First-principles data

amorphous InGaZnO4 of low density (5.24 g/cm³), O atom (bonded to 1 In and 2 Ga at 1.81 to 2.23 Å), defect-free, quenched sample 3 / DFT (r2SCAN) (remark: such values missed their lab check; a learned potential made the glass) / C_Q(¹⁷O): 5.24 MHz / quadrupolar asymmetry parameter η_Q: 0.39
amorphous mixed oxide of indium, gallium and zinc in the atomic proportions 4:1:1, O atom (bonded to 3 In; 3.16 Å from the defect) at an O vacancy (charge +2; the missing O was bonded to 1 In, 1 Ga and 2 Zn; nearest metals In at 2.3 Å, Zn at 2.4 Å, Zn at 2.5 Å, Ga at 3.1 Å and Zn at 3.2 Å) / LAK on r²SCAN geometries (remark: such values missed their lab check; a learned potential made the glass; includes a lasting rearrangement of the glass) / C_Q(¹⁷O): 5.33 MHz